Computed values

chalcopyrite ZnGeSb2 (space group I-42d) by HSEsol -> computed direct gap Eg^dir 0.61 eV, mass per unit volume 5.71 g/cc, decomposition energy (negative if stable) 18 meV per atom